DFT results

With DFT-PBEsol, we obtain for the scandium gallium nitride Sc3GaN4 (#221) (in the unit cell of Sc3InN4) a calculated band gap of 0.00 eV.